First-principles data

[rev-vdW-DF2//r²SCAN+rVV10] amorphous Si3N4 substrate covered with NH2 at 4.3 per nm² and NH at 4.3 per nm², etch step (*N)3Si(NH2) + HF(g) + NH3(g) → (*N)2SiF(NH2) + *NH + NH3(g) (HF breaking the Si-N back bond, with NH3 as the proton's relay), Si center with Si-N distances of 1.73, 1.73, 1.79 and 1.79 Å before reaction, 1.79 Å bond cleaved, 1.16 nm² simulation cell (remark: r2SCAN+rVV10 missed its lab check on barriers; a higher saddle may lie on the way; a lower path may exist; its edge-sharing tetrahedra may be unusually reactive; one patch of a glass that a learned potential made; one site of one small amorphous model; other bonds change too; the saddle covers only a later part of the step; the surface is metastable, as it has a lower form): ΔE‡ relative to the adsorbed reactants = 0.97 eV, ETS (relative to separated reactants) = -0.45 eV, effective activation energy Ea,eff (largest rise from any state to any subsequent state, desorption included) = 1.09 eV